First-principles data

| crystal | symmetry | case | theory | remark | result |
|---|---|---|---|---|---|
| aqueous-phase [Te(HO2)2(OH)2(H2O)] | - | distorted square pyramidal, singlet, ligand bound by 2 O, protonated at O ×2; ligand, in any protonation state: peroxide | B3LYP-D4/C-PCM with no outer waters | - | shortest bond length from Te to the ligand's O 2.125 Å; longest bond length from Te to the ligand's O 2.131 Å; shortest bond length from Te to hydroxide 1.967 Å; longest bond length from Te to hydroxide 1.974 Å; bond length from Te to water 2.787 Å |
| amorphous In-Zn oxide (In:Zn = 1:1) | - | O atom (bonded to 4 In; 2.97 Å from the defect) at interstitial H (charge -1; as a hydroxyl; nearest metals Zn at 2.3 Å, Zn at 2.5 Å, In at 2.8 Å, Zn at 3.3 Å and In at 3.3 Å) | LAK on r²SCAN geometries | such values missed their lab check; a learned potential made the glass; it may ionize in a larger cell; metals trap two of the electrons, and in HSE06 such forms are almost never as stable as charge +1 | quadrupole coupling C_Q of ¹⁷O -2.98 MHz |
| amorphous ternary oxide containing indium and zinc in a mole ratio of 5 to 1 | - | O atom (bonded to 3 In and 1 Zn; 2.49 Å from the defect) at an O vacancy holding two H (charge +2; as one H on metal and a hydroxyl; the missing O was bonded to 3 In; nearest metals In at 2.0 Å, In at 2.1 Å, In at 2.3 Å, Zn at 3.4 Å and In at 3.6 Å) | LAK on r²SCAN geometries | such values missed their lab check; a learned potential made the glass | quadrupole coupling C_Q of ¹⁷O -2.63 MHz |
| distorted cubic TaN(100) without adsorbates | - | Cl atom (bonded to Ta of the surface) of reacted InCl3 (split into Cl2In (on Ta) and Cl (on Ta)), coverage = 0.65/nm2 | PBEsol ΔSCF on r²SCAN+rVV10 geometries | not checked against measurements; the thin slab distorts; the surface is metastable, as it has a lower form; the slab is probably too thin, so it may be 0.4 eV off; other products may be lower | core-level Cl 2p3/2 binding-energy shift (relative to Cl bonded to In in gaseous InCl3, after adding the adsorbate-free surface's work function) -4.08 eV |
| Si0.5Ge0.5(100)-p(2×2) (clean, asymmetric-dimer model) | - | F atom (in BF2; bonded to B; one of 2 alike) of reacted BF3 (split into BF2 (on Ge) and F (on Si)), coverage = 0.82/nm2 | HSE06 ΔSCF on r²SCAN+rVV10 geometries | not checked against measurements; one random arrangement of the alloy; other products may be lower | core-level F 1s binding-energy shift (relative to F bonded to B in gaseous BF3) -2.74 eV |
| wurtzite GaN | - | substitutional Rh impurity at the Ga site (Rh_{Ga}), charge +1, spin 1/2, about C1 symmetry, nucleus: Ga with 4 N at 1.94 to 1.99 Å, 3.24 Å from the atom with the most spin | r²SCAN on HSE06 geometries | the isotropic part lacks core polarization; in a test radical the isotropic part was over 25% off the all-electron value | isotropic ⁶⁹Ga hyperfine coupling a 31.7 MHz; axial ⁶⁹Ga hyperfine coupling b (A∥ = a + 2b) 2.61 MHz |
| the reaction CHCCCHCO* → CHCCCH* + CO* on Rh(100) | - | - | optB88-vdW//rev-vdW-DF2 | not checked against measurements | reaction energy (each species adsorbed separately) -0.87 eV |
| CuAu-I ordered As2GaIn | P-4m2 | vacancy–Si defect pair (V_{Ga}–Si_{In}), In and Ga in alternate (001) planes (the real alloy is mostly random), charge -2, C1 symmetry, atom: the defect's Si, with 4 As as neighbours | r²SCAN | - | single-atom (Einstein) wavenumber (stiffest axis, with all other atoms held) 346 cm-1; single-atom (Einstein) wavenumber (middle axis, with all other atoms held) 312 cm-1; single-atom (Einstein) wavenumber (softest axis, with all other atoms held) 307 cm-1 |
| monoclinic HfO2 | - | Ta–Sn defect pair (Ta_{Hf}–Sn_{Hf}), N↑ − N↓ equivalent to 0 μB at q = -1 and 1 μB at q = -2, higher-lying local minimum at q = -1 | r²SCAN | such energies were too low in their lab check | vertical photoionization energy (electron release from charge -2) 1.13 eV |
| TiI4 adsorbed on Al-terminated γ-TiAl(110) precovered with 17.5 Al per nm² | - | 1.37 nm² cell | rev-vdW-DF2 | this method missed its lab check on clean surfaces; an adsorbed state may be short-lived; it may split as it lands; it binds differently on the clean surface | change in adsorption energy from the clean surface (positive if weaker) -1.08 eV |
| β-ZrF4(-111) | - | reaction Zr* + 4 F* + 4 HCOOH(g) → Zr vacancy + Zr(HCOO)4(g) + 4 HF(g) at a top Zr atom (originally bonded to 6 F), 1.80 nm² cell | rev-vdW-DF2//r²SCAN+rVV10 | r2SCAN+rVV10 missed its lab check on which materials etch | overall reaction energy per atom removed 3.06 eV |
| adsorbed AlFI3 on the Al-terminated ZrAl3(110) slab in the D0₂₃ structure | - | - | RPBE//rev-vdW-DF2 | the same calculation in rev-vdW-DF2 missed its lab check; some starts fell apart, so it may be short-lived | formation energy (against Al(s), HF(g), HI(g) and H2(g)) -5.29 eV |